First-principles data

When a Co atom (bonded to 5 C and Co, and to 2 Al and Ru of the surface) of intact adsorbed dicobalt hexacarbonyl tert-butylacetylene on bare RuAl (110) substrate (coverage 1.00 per nm²) is calculated with r²SCAN on r²SCAN+rVV10 geometries (remark: at best metastable, as a reacted form is lower), the net Bader charge of the cobalt atom in the ground state is 0.30 e, the atoms-in-molecules (AIM) charge on Co with the core vacancy present and its charge counted is 0.24 e and the increase in the adsorbate's Bader electron population with the core hole (an overestimate of the charge transfer) is 0.88.
We ran r²SCAN on r²SCAN+rVV10 geometries on a Co atom (in C10H10Co2O4; bonded to 4 C, and to 3 Rh of the surface) of reacted dicobalt hexacarbonyl tert-butylacetylene (split into C10H10Co2O4 (on Rh) and 2 × CO (on Rh)) on bare Rh(111) (coverage 1.01 per nm²) (remark: other products may be lower) and found that its net Bader charge of the cobalt atom in the ground state is 0.52 e, its atoms-in-molecules (AIM) charge on Co with the core vacancy present and its charge counted is 0.36 e and its increase in the adsorbate's Bader electron population with the core hole (an overestimate of the charge transfer) is 1.01.
When a surface Co atom (bonded to 9 Co, and to O and Mo of the adsorbate; 0.1 Å below the adsorbate-free surface's top heavy atom) beside the adsorbed product of the step MoO2Cl* → MoO2* + Cl* (earlier: MoO2Cl2 dissociates at its bond to Cl) on clean Co(0001) (coverage 1.19 per nm²) is calculated with r²SCAN on r²SCAN+rVV10 geometries (remark: the product may have lower forms), the net Bader charge of the cobalt atom in the ground state is 0.06 e, the atoms-in-molecules (AIM) charge on Co with the core vacancy present and its charge counted is -0.06 e, the m_spin at the Co site (ground state) is 1.82 Bohr magnetons and the site-resolved Co spin moment after core-hole creation is 0.48 Bohr magnetons.
When a surface Co atom (bonded to 7 Si, and to N of the adsorbate; 0.2 Å below the adsorbate-free surface's top heavy atom) beside intact adsorbed N2 on bare CoSi2(111) slab whose topmost trilayer is Si–Co–Si (coverage 0.91 per nm²) is calculated with r²SCAN on r²SCAN+rVV10 geometries, the net Bader charge of the cobalt atom in the ground state is -0.47 e and the atoms-in-molecules (AIM) charge on Co with the core vacancy present and its charge counted is -0.31 e.
We ran r²SCAN+rVV10 on Co/h-BN free-standing monolayer with a pentagon-heptagon grain boundary, tilt angle 21.8°, homoelemental B-B bonds (one Co atom) (where it lands from above) and found that its net atomic charge of Co from Bader analysis is 0.20 e, its Hirshfeld moment on Co is 2.55 Bohr magnetons, its net spin magnetization is 3 Bohr magnetons and its shortest cobalt–boron distance is 2.03 Å.
When a Co atom (bonded to 7 C, and to Hf of the surface) of intact adsorbed CoCp(CO)2 on hydroxylated monoclinic HfO2(-111) surface (2.3 terminal OH/nm², 2.3 bridging OH/nm²) (coverage 0.76 per nm²) is calculated with r²SCAN on r²SCAN+rVV10 geometries (remark: a bond of the surface opens), the net Bader charge of the cobalt atom in the ground state is 0.47 e, the atoms-in-molecules (AIM) charge on Co with the core vacancy present and its charge counted is 0.38 e and the increase in the adsorbate's Bader electron population with the core hole (an overestimate of the charge transfer) is 0.28.
When Co substituting for Ru at the unstable stacking fault for 1/3[1-100] slip on (0001) in ruthenium in P63/mmc is calculated with r2SCAN, the Bader charge of Co at the site nearest the fault plane is 0.24 e, the nearest-neighbour distance of Co at the site closest to the fault plane is 2.607 Å, the QTAIM charge of Co at a site remote from the fault is 0.20 e, the Co nearest-neighbour distance far from the fault plane is 2.621 Å and the relaxation volume Ω_rel in the bulk-like region distant from the fault is -2.3 Å3.
We ran r²SCAN+rVV10 on one Co atom on substrate-free monolayer 1H-MoTe2 with an isolated O_Te point defect in the top Te sublayer (where it lands from below) and found that its net atomic charge of Co from Bader analysis is 0.27 e, its Hirshfeld moment on Co is 1.69 Bohr magnetons, its net spin magnetization is 1 Bohr magnetons, its shortest cobalt–tellurium distance is 2.42 Å and its shortest cobalt–molybdenum distance is 2.73 Å.
We ran r2SCAN on Co migration by the interstitial mechanism in TiTaN2 in I41/amd (an ordered alloy) and found that its Bader charge on Co at the saddle point is -0.03 e, its Co magnetic moment at the saddle point is 0.0 Bohr magnetons, its transition-state relaxation volume is 16.9 Å3, its shortest Co–N separation in the transition-state geometry is 1.81 Å, its shortest Co–Ti separation in the transition-state geometry is 1.91 Å and its shortest Co–Ta separation in the transition-state geometry is 2.25 Å.
When interstitially incorporated Co in amorphous CaMgSi2O6 (charge 0, mean over cells' lowest sites) is calculated with r2SCAN (remark: a learned potential made the glass), the net atomic charge of Co from Bader analysis is 0.66 e and the net spin magnetization is 2 Bohr magnetons.
We ran r2SCAN on Co diffusing by the vacancy mechanism in tantalum nitride in P-6m2 (on N's site, paired with a vacancy of N) and found that its Q_Bader(Co), lowest-energy state is -1.37 e, its local magnetic moment on Co in the most stable configuration is 0.0 Bohr magnetons, its defect-induced volume change upon relaxation, lowest-energy state is 9.6 Å3, its d_min(Co-N) in the lowest-energy configuration is 2.09 Å and its d_min(Co-Ta) in the lowest-energy configuration is 2.21 Å.
We ran r2SCAN on interstitially incorporated Co in amorphous HfSiO4 (charge 0, mean over cells' lowest sites) (remark: a learned potential made the glass) and found that its net atomic charge of Co from Bader analysis is 0.41 e and its net spin magnetization is 1.7 Bohr magnetons.
When interstitial Co in MoP in P-6m2 is calculated with r2SCAN, the q_Bader(Co) is -0.47 e, the μ(Co) is 0.0 Bohr magnetons, the relaxation volume is 11.7 Å3, the closest Co-P contact is 2.02 Å and the closest Co-Mo contact is 2.54 Å.
When Co substituting for Nb at the unstable stacking fault for 1/2[1-11] slip on (110) in niobium in Im-3m is calculated with r2SCAN, the Bader charge of Co at the site nearest the fault plane is -0.98 e, the nearest-neighbour distance of Co at the site closest to the fault plane is 2.629 Å, the QTAIM charge of Co at a site remote from the fault is -0.90 e, the Co nearest-neighbour distance far from the fault plane is 2.785 Å and the relaxation volume Ω_rel in the bulk-like region distant from the fault is -7.1 Å3.
When Co_i in molybdenum mononitride in Pnma is calculated with r2SCAN, the q_Bader(Co) is 0.28 e, the μ(Co) is 0.0 Bohr magnetons, the relaxation volume is 11.5 Å3 and the closest Co-N contact is 1.80 Å.
We ran r²SCAN+rVV10 on single Co atom on freestanding pristine monolayer WS2 in the 1H phase (where it lands) and found that its net atomic charge of Co from Bader analysis is 0.50 e, its Hirshfeld moment on Co is 1.13 Bohr magnetons, its net spin magnetization is 1 Bohr magnetons, its shortest cobalt–sulfur distance is 2.09 Å and its shortest cobalt–tungsten distance is 2.54 Å.
When one Co interstitial in FSG (SiOF) with 7% F (charge 0, mean over cells' lowest sites) is calculated with r2SCAN (remark: the glass is a bond-switching model), the net atomic charge of Co from Bader analysis is 0.81 e and the net spin magnetization is 2.3 Bohr magnetons.
We ran r2SCAN on Co diffusing by the vacancy mechanism in tantalum hemicarbide in P-3m1 (on Ta's site, paired with a vacancy of Ta) and found that its Bader charge on Co at the saddle point is -0.01 e, its Co magnetic moment at the saddle point is 0.0 Bohr magnetons, its transition-state relaxation volume is -5.7 Å3, its shortest Co–C separation in the transition-state geometry is 1.98 Å and its shortest Co–Ta separation in the transition-state geometry is 2.49 Å.
When Co substituting for Al at the (111) antiphase boundary in scandium trialuminide in Pm-3m (with a shift of 1/2[1-10]) is calculated with r2SCAN, the Bader charge of Co at the site nearest the fault plane is -0.98 e, the nearest-neighbour distance of Co at the site closest to the fault plane is 2.739 Å, the QTAIM charge of Co at a site remote from the fault is -0.96 e, the Co nearest-neighbour distance far from the fault plane is 2.776 Å and the relaxation volume Ω_rel in the bulk-like region distant from the fault is -4.8 Å3.
When one cobalt atom on a free-standing graphene sheet with a single carbon vacancy (where it lands) is calculated with r²SCAN+rVV10, the net atomic charge of Co from Bader analysis is 0.64 e, the Hirshfeld moment on Co is 0.45 Bohr magnetons, the net spin magnetization is 1 Bohr magnetons and the shortest cobalt–carbon distance is 1.75 Å.
We ran r2SCAN on Co interstitial migration in divanadium nitride in P-31m and found that its Q_Bader(Co), lowest-energy state is -1.29 e, its local magnetic moment on Co in the most stable configuration is 0.0 Bohr magnetons, its defect-induced volume change upon relaxation, lowest-energy state is 13.0 Å3 and its d_min(Co-V) in the lowest-energy configuration is 2.04 Å.
When Co diffusing by the vacancy mechanism in zirconium nitride in Fm-3m (on N's site, paired with a vacancy of N) is calculated with r2SCAN, the Bader charge on Co at the saddle point is -1.46 e, the Co magnetic moment at the saddle point is 0.0 Bohr magnetons, the transition-state relaxation volume is 15.8 Å3, the shortest Co–N separation in the transition-state geometry is 1.92 Å and the shortest Co–Zr separation in the transition-state geometry is 2.34 Å.
When cobalt interstitial in methylated silica glass (SiCOH) with two methyls per three silicon atoms (charge +1, mean over cells' lowest sites) is calculated with r2SCAN (remark: the glass is a bond-switching model), the net atomic charge of Co from Bader analysis is 0.81 e and the net spin magnetization is 2 Bohr magnetons.
When one Co atom on substrate-free monolayer 1H-MoSe2 with an isolated O_Se point defect in the top Se sublayer (where it lands from below) is calculated with r²SCAN+rVV10, the net atomic charge of Co from Bader analysis is 0.40 e, the Hirshfeld moment on Co is 1.30 Bohr magnetons, the net spin magnetization is 1 Bohr magnetons, the shortest cobalt–selenium distance is 2.21 Å and the shortest cobalt–molybdenum distance is 2.58 Å.
We ran r2SCAN on vacancy-assisted diffusion of substitutional Co on N sites in TiAlN2 in I41/amd (an ordered alloy) and found that its Q_Bader(Co), lowest-energy state is -2.30 e, its local magnetic moment on Co in the most stable configuration is 0.0 Bohr magnetons, its defect-induced volume change upon relaxation, lowest-energy state is 9.4 Å3, its d_min(Co-Ti) in the lowest-energy configuration is 2.07 Å and its d_min(Co-Al) in the lowest-energy configuration is 2.13 Å.
We ran r2SCAN on Co on Pt's site at the intrinsic stacking fault on (111) in Pt in Fm-3m (remark: this method probably overstates the magnetism) and found that its Bader charge of Co at the site nearest the fault plane is 0.81 e, its nearest-neighbour distance of Co at the site closest to the fault plane is 2.744 Å, its QTAIM charge of Co at a site remote from the fault is 0.80 e, its Co nearest-neighbour distance far from the fault plane is 2.736 Å and its relaxation volume Ω_rel in the bulk-like region distant from the fault is -2.8 Å3.
When interstitially incorporated Co in amorphous Si3N4 (charge 0, mean over cells) is calculated with r2SCAN (remark: a learned potential made the glass; charge or spin leaves the guest in some cells; an electronic state is unsure), the Bader charge of Co at the transition state of migration is 0.35 e, the total magnetization at the diffusion saddle point is 1.5 Bohr magnetons, the first-neighbor distance of Co at the saddle point for migration is 1.89 Å and the strain energy of the amorphous host at the migration saddle point is 2.45 eV.
We ran r2SCAN on Co_Si in tantalum disilicide in P6222 and found that its q_Bader(Co) is -0.24 e, its μ(Co) is 1.47 Bohr magnetons, its relaxation volume is 0.7 Å3, its closest Co-Si contact is 2.47 Å and its closest Co-Ta contact is 2.64 Å.
We ran r²SCAN+rVV10 on Co adatom on a free-standing InSe monolayer containing a single top-layer Se vacancy (where it lands from above) and found that its net atomic charge of Co from Bader analysis is 0.21 e, its Hirshfeld moment on Co is 1.57 Bohr magnetons, its net spin magnetization is 1 Bohr magnetons, its shortest cobalt–selenium distance is 2.28 Å and its shortest cobalt–indium distance is 2.60 Å.
We ran r2SCAN on Co_Zr in zirconium diboride in P6/mmm and found that its q_Bader(Co) is 0.68 e, its μ(Co) is 2.16 Bohr magnetons, its relaxation volume is -4.6 Å3, its closest Co-B contact is 2.52 Å and its closest Co-Zr contact is 3.14 Å.
When interstitially incorporated Co in amorphous SiO2 (charge +1, mean over cells' lowest sites) is calculated with r2SCAN (remark: a learned potential made the glass), the net atomic charge of Co from Bader analysis is 0.82 e and the net spin magnetization is 2 Bohr magnetons.
When interstitial Co in a-SiCN:H with 39 at.% H (charge -1, mean over cells' lowest sites) is calculated with r2SCAN (remark: the glass is a bond-switching model), the net atomic charge of Co from Bader analysis is 0.03 e and the net spin magnetization is 0.5 Bohr magnetons.